| formula | case | functional | remark | result |
|---|---|---|---|---|
| amorphous Al2O3 with 7.2 OH per nm² | inhibitor layer of imidazole (bound by imidazole → imidazole*), 1.11 nm² cell, 0.9 molecules per nm² | transition-state theory on ωB97M-V//r²SCAN+rVV10 | r2SCAN+rVV10 missed its lab check on layers' densities and losses; one patch of a glass that a learned potential made; the slab has a lower form | log10 of the rate constant of molecular desorption in s⁻¹ (150 °C) -0.1; log10 of the rate constant of molecular desorption in s⁻¹ (250 °C) 3.2; log10 of the rate constant of molecular desorption in s⁻¹ (350 °C) 5.5; log10 of the rate constant of molecular desorption in s⁻¹ (450 °C) 7.1 |
| lone Au atom on a free-standing graphene membrane with a 21.8° tilt grain boundary consisting of pentagons and heptagons | - | RPBE on r²SCAN+rVV10 geometries | the same calculation in r2SCAN+rVV10 missed its lab check | binding energy (at its deepest site, against the free atom, positive if bound) 0.14 eV; energy relative to the free atom (at the transition state for passing through) 6.59 eV; energy relative to an adatom on the pristine sheet (at its deepest site) -0.35 eV; energy relative to an adatom on the pristine sheet (at the transition state for passing through) 6.38 eV |
| N vacancy near the SiO₂/GaN interface, polar faces of GaN | at a depth of 1.3 Å in GaN, measured from interface 1 between its Ga face (0001) and SiO₂ | DFT-HSE06 | one site in one model; the defect moves or rebonds away from this site; includes a wider rearrangement of the stack; its rebonding leaves an atom further out short of a bond; this method missed its lab check | transition level above valence band of GaN (+3/+1) 1.79 eV |
| an isolated pair of neutral Cd and Bi atoms | lowest electronic state found, relative to the separate atoms | scalar-relativistic MP2 | not checked against measurements; lacks spin-orbit coupling, which matters here | interaction energy (1.2 Å apart) 146.2 eV; interaction energy (1.3 Å apart) 94.99 eV; interaction energy (1.4 Å apart) 61.72 eV; interaction energy (1.5 Å apart) 40.30 eV; interaction energy (1.6 Å apart) 26.40 eV; interaction energy (1.8 Å apart) 11.36 eV |
| SiO₂/4H-SiC (polar faces, model 4) | mean line of the regular Si atoms inside the amorphous SiO2 in a stack | HSE06 ΔSCF | one small model of the interface; includes this model's interface dipole | core-level Si 2p binding energy (from the valence band maximum of 4H-SiC, calibrated to one measured line) 102.04 eV |
| 4-atom platinum nucleus on the surface of monolayer MoS₂ | lowest-energy flat-lying configuration | r²SCAN+rVV10 | - | shortest Pt-Pt distance within the cluster 2.57 Å; shortest distance to a surface S atom 2.17 Å; net Bader charge on the cluster 0.01 e; net Hirshfeld spin moment on the cluster 1.5 μB; adhesion energy against the free cluster frozen in this shape (positive if bound) 4.15 eV |
| 4H-SrGeO₃ | at zero stress | DFT (LDA) | not checked against measurements; the 4H hexagonal cell's phonons weren't tested | energy relative to the perovskite phase 150.4 meV per formula unit |
| amorphous multicomponent oxide with In, Ga and Zn cations in a mole ratio of 1:3:6 | Zn atom (bonded to 4 O; 3.79 Å from the defect) at an O vacancy holding one H (charge -1; as H on metal; the missing O was bonded to 1 In, 1 Ga and 2 Zn; nearest metals Ga at 1.9 Å, Zn at 2.0 Å, Zn at 2.3 Å, In at 2.9 Å and Zn at 3.5 Å) | HSE06 on r²SCAN geometries | such values missed their lab check; a learned potential made the glass; it may ionize in a larger cell; metals trap two of the electrons, and in HSE06 such forms are almost never as stable as charge +1; the sign means little, as η is near 1 | quadrupole coupling C_Q of ⁶⁷Zn -20.2 MHz |
| initially bare wurtzite ZnO(101̄0) with 0.7 O/nm² each replaced by 2 F | surface unit cell of 1.34 nm² | r²SCAN+rVV10 | - | shift of the vacuum level from the unmodified surface (against the potential deep in the slab) 0.23 eV |
| bare TiN(100) | surface Ti atom (bonded to 5 N, and to O of the adsorbate; 0.5 Å above the adsorbate-free surface's top heavy atom) beside adsorbed atomic O, coverage 0.86 per nm² | r²SCAN on r²SCAN+rVV10 geometries | a bond of the surface opens | Bader charge of Ti (ground state) 1.99 e; Bader charge of Ti (with the core hole, counting its charge) 1.69 e |
| a-Ga₂O₃ | Ga atom (bonded to 4 O; to 5 O without the defect; 3.85 Å from the defect) at an O vacancy (charge 0; the missing O was bonded to 3 Ga; nearest metals Ga at 1.5 Å, Ga at 1.6 Å, Ga at 2.5 Å, Ga at 3.3 Å and Ga at 3.3 Å) | DFT-r2SCAN | not checked against measurements; a learned potential made the glass; with the core hole its sign may differ | initial-state Ga 1s binding-energy shift (relative to its element's mean in the defect-free film) 0.29 eV; initial-state Ga 1s binding-energy shift (relative to the same atom without the defect) 0.17 eV |
| AlMe3 adsorbed on 4H-SiC(000-1), with one H on each top C atom | coverage 1.02 per nm², intact | rev-vdW-DF2//r²SCAN+rVV10 | not checked against measurements | adsorption energy (against half a free Al2Me6 molecule) 0.02 eV |
| conversion of the ring species cyclo[C(CH₂CH₃)CH₂CH₂CH₂CH]* to cyclo[C(CH₂CH₃)CH₂CH₂CHCH]* with release of H* onto Ir(111) | - | r²SCAN+rVV10//rev-vdW-DF2 | not checked against measurements | reaction energy (each species adsorbed separately) -0.46 eV |
| gaseous InBr2⁻ | singlet, anion of: indium dibromide | ωB97X-D3(BJ) | - | zero-point energy 0.025 eV |
| the transition state for diffusion of N into the Si-terminated tetragonal MoSi2(112) surface | 1.2 N atoms/nm², between its most stable site on the surface and that up to 2.15 Å deep | rev-vdW-DF2 | - | height of N above the clean surface's top atoms -0.39 Å; distance from N to the nearest Si 1.71 Å; Bader charge of N -1.92 e |
| (Ca, Ti) co-doped layered hexagonal GaN with 4.17% Ca and 4.17% Ti on the cation sites, layers held flat | cell and ions relaxed to zero stress, single Ga₄₄Ca₂Ti₂N₄₈ SQS cell | DFT-r2SCAN | not checked against measurements | lattice constant a 3.339 Å; lattice constant c 4.707 Å |
| a-InGaZnO₄ | Ga atom (neighbours O at 1.85, 1.85, 1.87 and 1.87 Å; nearest metal Ga at 3.03 Å; 3.84 Å from the defect) at interstitial H (charge +1; as a hydroxyl; nearest metals Zn at 2.2 Å, Zn at 2.4 Å, In at 2.5 Å, Ga at 2.7 Å and Ga at 2.8 Å) | r²SCAN ΔSCF | not checked against measurements; a learned potential made the glass; without the cell's charged background, about 0.2 eV higher per unit of positive charge | core-level Ga 2p binding-energy shift (relative to its element's mean in the defect-free film) 0.31 eV |
| the gas-phase reaction Ru(CO)4(thf) → Ru(CO)4 + THF | thf: tetrahydrofuran | ωB97M(2)//PBE0-D3(BJ) | this method missed its lab check | bond dissociation enthalpy at 298 K 68.6 kJ/mol |
| OSiO on Ru(101̄5) | - | RPBE//rev-vdW-DF2 | the same calculation in rev-vdW-DF2 missed its lab check | formation energy (against H2O(g), SiH4(g) and H2(g)) -2.31 eV |
| gas-phase reaction ZrF2Cl2 → ZrFCl2 + F | - | a collision-limit estimate on ωB97M-V//PBE0-D3(BJ) | not checked against measurements | log10 of an upper bound on the high-pressure rate constant in s⁻¹ (200 °C) -52.9; log10 of an upper bound on the high-pressure rate constant in s⁻¹ (300 °C) -40.7; log10 of an upper bound on the high-pressure rate constant in s⁻¹ (400 °C) -32.1 |
| the reaction Ni(dmap)2(g) + 1/3 Si3H8(g) → NiSi(s) + 2 CH3N(CH3)CH2C(CH3)O(g) + 7/3 H2(g) | dmap: 1-dimethylamino-2-propoxide | ωB97M-V with measured sublimation enthalpies and rev-vdW-DF2's formation energy of the solid | this method missed its lab check | reaction enthalpy at 298 K -0.61 eV |
| a-SiO₂ substrate with 4.1 Si-CH₃ sites per square nanometre | reaction C-H* + RuO4 → C-(RuO4·H)*, 1.45 nm² surface unit cell | optB88-vdW//r²SCAN+rVV10 | r2SCAN+rVV10 missed its lab check on barriers; a lower, reacted state exists; may include the release of crowding strain; one patch of a glass that a learned potential made; the slab may have a lower form | activation barrier (from the adsorbed state) 1.41 eV |
| hydrogen-terminated germanium (100) 2×1 surface with one hydrogen atom on every dimer atom | ordered monolayer of the alkyne C8H6 (Ge-H* + R-C≡CH → Ge-CH=CHR*, R = phenyl), packing density 3.13 molecules/nm², 2 per supercell | r²SCAN+rVV10 on rev-vdW-DF2 geometries | this kind of calculation missed its lab check; such changes were mostly too negative | change in work function on coating (the step in the vacuum level, with no band bending) -0.79 eV |
| Hf₀.₅Zr₀.₅O₂ in the polar orthorhombic Pca2_1 phase | lattice-matched to the polar phase's (111) plane under 0% biaxial strain, own minimum-energy orientation, cation disorder from a single Hf₁₆Zr₁₆O₆₄ SQS | DFT (LDA) | not checked against measurements | energy relative to the polar Pca21 film 0.0 meV per formula unit |